DFT (LDA) run on HfO2 (polar orthorhombic Pca2₁) doped with La on 6.25% of the cation sublattice and charge-balanced by vacancies on 1.56% of O sites, (111) film at -2% biaxial strain, one quasi-random Hf30La2O63 cell (remark: not checked against measurements) finished: mean static relative permittivity at constant strain = 21.4, κ along the surface normal of the film (static, fixed strain) = 22.8, ε∞ (mean) = 5.15, εaa(0) at fixed strain, a being the long axis = 19.3, static relative permittivity εr along the b axis at constant strain = 22.6, static relative permittivity εr along the polar c-axis at constant strain = 22.3
ωB97M-V//ωB97X-D3(BJ) run on gas-phase dissociation SbMe2(NHMe)⁻ → SbMe(NHMe)⁻ + CH3 (remark: not checked against measurements; the ion is at best metastable) finished: dissociation energy D_0 = 0.86 eV
HISS run on a Si vacancy with added 2 H near the interface of SiO2 on the polar faces of 4H-SiC, 3.2 Å into the 4H-SiC from interface 1, the Si face, (0001), of 4H-SiC against SiO2 (remark: one site in one model; not checked against measurements) finished: energy released on binding 2 free H atoms at constant charge -1 = 8.55 eV, energy released on binding 2 free H atoms at constant charge -2 = 8.70 eV, binding energy (positive if bound) relative to 2 free H atoms (Fermi level at the CBM of 4H-SiC) = 8.14 eV
a collision-limit estimate on ωB97M-V//PBE0-D3(BJ) run on gas-phase reaction VO(NMe2)3 → VO(NMe2)2 + NMe2 (remark: not checked against measurements; unsure, as CCSD(T) disagrees) finished: upper bound on log10(k∞/s⁻¹) at 200 °C = -8.5, upper bound on log10(k∞/s⁻¹) at 300 °C = -3.5, upper bound on log10(k∞/s⁻¹) at 400 °C = -0.1
optB88-vdW//rev-vdW-DF2 run on an adlayer of atomic Al on Cu(111), 0.9 nm² cell (remark: not checked against measurements; lies above a mixture of thinner and denser layers in rev-vdW-DF2) finished: integral formation energy per adsorbate at 4.4 nm⁻², Al(s) reference = -0.14 eV, integral formation energy per adsorbate at 6.7 nm⁻², Al(s) reference = -0.27 eV, integral formation energy per adsorbate at 8.9 nm⁻², Al(s) reference = -0.30 eV, integral formation energy per adsorbate at 11.1 nm⁻², Al(s) reference = -0.37 eV
hybrid DFT (HSE06) run on cubic Y2O3 (Ia-3), Y-site vacancy (V_Y), charge +2, spin 3/2, on the Y site with 6 O at a mean 2.28 Å, about C2 symmetry, nucleus: Y with 6 O at 2.22 to 2.32 Å, 2.29 Å from the atom with the most spin, mean of 2 alike (remark: the state is in doubt; the ground state is unsure; the isotropic part lacks core polarization) finished: smallest-magnitude principal value of the ⁸⁹Y hyperfine tensor = 2.07 MHz, yttrium-89 principal hyperfine coupling of intermediate magnitude = 2.16 MHz, largest-magnitude principal value of the ⁸⁹Y hyperfine tensor = 2.37 MHz
harmonic transition-state theory on optB88-vdW//rev-vdW-DF2 run on the reaction AlH3(N(CH3)3)* → AlH2(N(CH3)3)* + H* on Ru(0001) (remark: the same calculation in rev-vdW-DF2 missed its lab check on barriers; it probably has a faster way to split) finished: base-10 logarithm of the forward reaction rate constant in s⁻¹ at 200 °C = 12.8, base-10 logarithm of the forward reaction rate constant in s⁻¹ at 300 °C = 12.9, base-10 logarithm of the forward reaction rate constant in s⁻¹ at 400 °C = 13.1, log10 of the reverse reaction rate per site in s⁻¹ at unit coverages and 300 °C = 12.8, log10 of the reactive sticking probability at 300 °C = 0.0
PBE0-D3(BJ)/SMD//B3LYP-D4 run on H2SO4-mediated Ge–O cleavage of Ge(OH)3-OSiH3 in water (cluster model for the oxide of SiGe), 3 further explicit waters, etchant at 1 mol/L, its parts already together, an alternative to the lowest path found, associative path (remark: this method missed its lab check; rough, as a constrained structure stands in for a saddle) finished: activation free energy at 25 °C (largest rise from the reactants or any earlier minimum) = 40.9 kJ mol⁻¹
r²SCAN on r²SCAN+rVV10 geometries run on SiO2 (amorphous, dried, strained and exposed Si, free OH: 1.4/nm²), N atom (bonded to H, N and C) of intact adsorbed benzotriazole, coverage 0.69 per nm² (remark: one small patch, and a learned potential made the glass; the surface is metastable, as it has a lower form; less sure, as electrons probably drifted into a level that the hole pulls down) finished: Bader charge on core-ionised N, counting the hole's positive charge = -0.93 e, ΔN_Bader of the adsorbate (core-hole state minus ground state, overestimates charge transfer) = 0.15
LAK run on trigonal NaCu4S4 (P-3m1), r2SCAN structure finished: product of bulk resistivity and electron mean free path for current along a, with constant mean free path = 18.6 ×10⁻¹⁶ Ω m², ρ₀λ product along c (constant mean free path approximation) = 3700 ×10⁻¹⁶ Ω m², constant-mean-free-path ρλ (harmonic mean over the three principal axes) = 27.9 ×10⁻¹⁶ Ω m²
PBEsol on HSE06 geometries run on cubic MgO (Fm-3m), C on the O site (C_O), charge 0, spin 1, about D3d symmetry, nucleus: O with 6 Mg at 2.10 to 2.14 Å, 2.97 Å from the atom with the most spin, mean of 6 alike finished: ¹⁷O A_iso = -7.39 MHz, axial component of the ¹⁷O hyperfine tensor, (A∥ − A_iso)/2 = -3.82 MHz, ¹⁷O quadrupole coupling constant = 0.36 MHz, atomic spin population (Voronoi partitioning) = 0.046 electrons
hybrid DFT (HSE06) run on monoclinic HfO2 (P2_1/c), P on the Hf site (P_Hf), charge 0, spin 1/2, about C1 symmetry, nucleus: O with 3 Hf at 2.06 to 2.16 Å, 2.76 Å from the atom with the most spin (remark: this charge is never the stable one) finished: ¹⁷O principal hyperfine coupling constant (smallest in magnitude) = -10.9 MHz, ¹⁷O HFC principal value Aii (second largest in magnitude) = -11.0 MHz, ¹⁷O HFC principal value Aii (greatest in magnitude) = -23.4 MHz, core spin-polarisation contribution to A_iso(¹⁷O) = 2.96 MHz
r²SCAN+rVV10 run on P21/c ZrO2 with 6.25% of the cations replaced by Al and 6.25% by Ta, clamped to the polar phase's (001) plane at +2% biaxial strain, in its own lowest orientation, one quasi-random Zr28Al2Ta2O64 cell finished: effective CN of O = 3.3, mean bond length of oxygen atoms = 2.115 Å
PBE0-D3(BJ) run on gas-phase reaction IrCp(CO)(SMe2) → IrCp(CO) + Me2S (remark: not checked against measurements; a ground state's spin is unsure) finished: bond-breaking enthalpy at 298 K = 211.1 kJ mol⁻¹, reaction entropy at 298 K and 1 bar = 193 J/(mol K)
r²SCAN+rVV10 run on orthorhombic Pca2₁ ZrO2, (011) film at +2% biaxial strain, single domain, axis 1 the long one and 3 along the polarization as counted from fluorite (remark: not checked against measurements) finished: stiffness coefficient C11 = 276 GPa, stiffness coefficient C22 = 354 GPa, stiffness coefficient C33 = 356 GPa, stiffness coefficient C23 = 109 GPa, stiffness coefficient C13 = 69 GPa, stiffness coefficient C12 = 98 GPa
rev-vdW-DF2//r²SCAN+rVV10 run on clean Mo(110), MoCl5 adsorbed on a full inhibitor layer of N,N-dimethylaniline (bound by PhNMe2 → C8H10N* + ½ H2; 2.0 per nm²), less one molecule per cell,, 1.54 nm² cell (remark: not checked against measurements) finished: energy change on adsorption of the intact molecule (negative if bound) = -6.14 eV
r²SCAN-D4//ωB97X-D3(BJ) run on the gas-phase dissociative electron attachment e⁻ + InMe(NHMe) → InMe⁻ + NHMe (remark: not checked against measurements) finished: minimum energy thermochemically required for the reaction at 0 K = 1.02 eV
r²SCAN+rVV10 run on CH3 on Ir(111) precovered with 0.25 ML O in fcc sites, (2×2) cell, coverage 0.98 per nm², intact finished: net atoms-in-molecules (Bader) charge on the adsorbate = -0.08 e, ΔΦ = -0.13 eV, adsorbate magnetic moment, Hirshfeld spin analysis, magnitude = 0.00 μB
B3LYP-D4/C-PCM with no outer waters run on [Ba(NH3)(H2O)8]²⁺ complex in water, capped square antiprismatic, singlet finished: largest harmonic wavenumber = 3852 cm^-1
DFT (r2SCAN) run on diamond cubic Si (Fd-3m), N-N pair (N_Si–N_Si), charge 0 (remark: such values missed their lab check; one k-point can split like atoms by about 0.3 eV; the frozen core may make Si's shifts 10 to 20% too large) finished: initial-state Si 2p core-level binding-energy shift relative to the perfect crystal, averaged over 6 atoms 2.7 Å from the defect center = 0.81 eV, initial-state Si 2p core-level binding-energy shift relative to the perfect crystal, averaged over 2 atoms 3.8 Å from the defect center = 0.11 eV, initial-state Si 2p core-level binding-energy shift relative to the perfect crystal, averaged over 6 atoms 4.9 Å from the defect center = -0.14 eV
rev-vdW-DF2//r²SCAN+rVV10 run on hydroxylated α-Al2O3(0001), with 15.3 bridging OH per nm², reaction O-H* + SiMe3(NC4H8) → O-SiMe3* + pyrrolidine (first ligand exchange), 1.37 nm² cell (remark: r2SCAN+rVV10 missed its lab check on barriers) finished: transition-state energy relative to the adsorbed state = 2.00 eV, ETS − E(separated reactants) = 1.22 eV, activation energy of the reverse reaction starting from the adsorbed products = 1.97 eV, effective energy barrier including the desorption step (largest climb from any state to any later state) = 2.00 eV
ωB97X-D3(BJ) run on gaseous OsO3(OH)Cl finished: permanent electric dipole moment (μ) = 0.68 D
dielectric-dependent r²SCAN hybrid on r²SCAN geometries run on cubic BP (F-43m), intrinsic Frank partial, Burgers vector 1/3⟨111⟩, line along ⟨110⟩, fault plane (111), core structure: 5/7 ring, with every atom fourfold, dipole array with cores 13 Å apart (remark: not checked against measurements; the cell has little or no gap, so it may not be converged; an electronic state is unsure) finished: total energy per unit length of dislocation line, E_core + Eel + ESF, B/P core average = 2.351 eV/Å
r²SCAN+rVV10 run on Ga-Gd co-doped wurtzite AlN with 12.5% Ga and 12.5% Gd on the cation sites, stress-free, one quasi-random Al36Ga6Gd6N48 cell finished: mean Born effective charge of nitrogen at right angles to the c axis = -2.67 e, average Born effective charge of N along the c axis = -2.80 e